[r2SCAN+rVV10//rev-vdW-DF2] CH₃O_ad on the rhodium (211) facet already bearing Cp ligands at a surface density of 1.7 nm⁻², 1.78 nm² cell (remark: the same calculation in rev-vdW-DF2 missed its lab check on clean surfaces; the search may have missed a lower arrangement of the layer; the slab's lower magnetic state isn't used; the clean surface's cell may differ in width): change in adsorption energy relative to the clean surface (positive = weaker binding) = 0.04 eV
[DFT (PBEsol)] a 6-atom Pd cluster on β-Si3N4(10-10) with 4.5 NH2 and 4.5 NH per nm², lowest form found, unreacted with the surface (remark: the same calculation in r2SCAN+rVV10 missed its lab check; may include a change of the surface itself; an atom lies within the surface): energy released per atom when isolated adatoms aggregate into the cluster (positive if exothermic) = 0.78 eV, E_detach (one atom to an isolated adatom) = 0.97 eV
[r2SCAN on HSE06 geometries] α-Al2O3 (R-3c), Ga on Al's site next to Mg on Al's site, charge +1, spin 1, about C1 symmetry, nucleus: Ga with 6 O at 1.90 to 2.06 Å, part of the defect, 4.86 Å from the atom with the most spin (remark: the isotropic part lacks core polarization; in a test radical the isotropic part was over 25% off the all-electron value): isotropic hf interaction constant a of ⁶⁹Ga = -12.2 MHz, b(⁶⁹Ga) (axial hf term, A∥ = a + 2b) = 0.79 MHz
[LAK on r2SCAN geometries] a-InGaZnO₄ (cooling rate 3 K/ps), O atom (bonded to 2 Ga and 2 Zn; 3.27 Å from the defect) at an O vacancy with one H 2.1 Å away (charge -1; as H on metal; the missing O was bonded to 2 In, 1 Ga and 1 Zn; the metals nearest to the vacant site are In at 1.3 Å, In at 2.1 Å, Ga at 2.3 Å, Zn at 2.7 Å and Ga at 3.4 Å) (remark: such values missed their lab check; a learned potential made the glass; metals trap two of the electrons, and in HSE06 such forms are almost never as stable as charge +1): ¹⁷O C_Q = 2.52 MHz
[rev-vdW-DF2] α-cristobalite SiO₂(101) with a single-silanol density of 4.9 nm⁻², band of the Si-O stretch of OH bonded to Si (mixed with the bend of OH bonded to Si; motion of the slab's own bonds; the lower in wavenumber of 2 such; one mode per cell) at the reacting site after the step O-MoCl4* + N2H4 → O-MoCl3(NHNH2)* + HCl (earlier: MoCl5 binds at O-H and loses Cl as HCl), 1.6 nm² cell (remark: not checked against measurements; the product may have lower forms): IR band intensity per simulation cell (electric field along the surface normal) = 34 km/mol
[DD-r2SCAN] beta-Ga2O3 (C2/m), Sr on Ga's site, on the Ga site with 6 O neighbours at a mean 2.00 Å, net spin 1 μB at charge 0 and 0 μB at charge -1 (remark: the same atoms are lower as another defect): offset ΔQ of the potential energy curve minima for charge states 0 and -1 = 2.78 amu^½ Å, largest single-atom relaxation between charge states 0 and -1 = 0.22 Å
[ωB97M-V//ωB97X-D3(BJ)] electron-impact ion-pair formation from gas-phase Cr(C₆H₆) giving C₆H₆⁺ + Cr⁻ (remark: not checked against measurements): thermochemical threshold at 0 K = 8.57 eV
[optB86b-vdW on r2SCAN geometries] hexagonal NbSi₂ (P6₂22), Li dissolved, rich limits set by the pure elements or spontaneous vacancies, ignoring other compounds (remark: the same calculation in r2SCAN missed its lab check): equilibrium activation energy Q for diffusion via Si vacancies in the Nb-rich limit, measured from its lowest-energy site = 2.29 eV, equilibrium activation energy Q for diffusion via Si vacancies in the Si-rich limit, measured from its lowest-energy site = 3.44 eV